Q: What does DFT (r2SCAN) give for the (001) surface of Mn9Pd10Ge8 [Cm]?
A: The surface energy is 1.1 J/m2.

Q: What does DFT (r2SCAN) give for a (001)-oriented surface of GeV2O7 [P-42_1m, No. 113]?
A: The surface energy is 0.1 J/m2.

Q: What does r²SCAN+U give for a (211)-oriented surface of Mn7O8 [Fm-3m, No. 225]?
A: The surface energy is 1.4 J/m2.

Task: estimate the DFT (r2SCAN) result for the (010) surface of Y4Pt9Al24 [C2/m].
Answer: surface energy 1.6 J/m2

Task: estimate the DFT (r2SCAN) result for the (10-1) surface of Mg15Te4Se11 [P21].
Answer: surface energy 0.4 J/m2

Task: estimate the DFT (r2SCAN) result for a (001)-oriented surface of RuZr2LaSb [P4/nmm, No. 129].
Answer: surface energy 0.6 J/m2

Q: What does DFT (r2SCAN) give for a (100)-oriented surface of ZnF2·H2O [Cmcm, No. 63]?
A: The surface energy is 0.3 J/m2.

Task: estimate the r²SCAN+rVV10 result for the (110) surface of AgCuZnGeO4 [I-4].
Answer: surface energy 0.7 J/m2

Task: estimate the DFT (r2SCAN) result for a (14-50)-oriented surface of AlRu7Ti6 [R-3, No. 148].
Answer: surface energy 2.8 J/m2

Q: What does DFT (r2SCAN) give for a (110)-oriented surface of SnCa3Te4 [Pm-3m, No. 221]?
A: The surface energy is 0.4 J/m2.

Q: What does r²SCAN+rVV10 give for the (001) surface of LaPtCd2 [Cmcm]?
A: The surface energy is 1.2 J/m2.

Task: estimate the DFT (r2SCAN) result for a (100)-oriented surface of InAg3K2 [Pmma, No. 51].
Answer: surface energy 0.5 J/m2

Q: What does DFT (r2SCAN) give for a (114)-oriented surface of Os10Ta3Hf2Sc5 [I4/mmm, No. 139]?
A: The surface energy is 3.2 J/m2.

Q: What does r²SCAN+rVV10 give for a (02-21)-oriented surface of gray Se?
A: The surface energy is 0.2 J/m2.
Experimentally, Se (P3121) has a mean surface energy of 0.291 J/m² (sessile drop).

Task: estimate the DFT (r2SCAN) result for a (11-20)-oriented surface of Sc2Au3LuO6 [P6_3/mcm, No. 193].
Answer: surface energy 0.8 J/m2

Q: What does DFT (r2SCAN) give for a (611)-oriented surface of Nb4SrNa3O12 [Im-3, No. 204]?
A: The surface energy is 1.3 J/m2.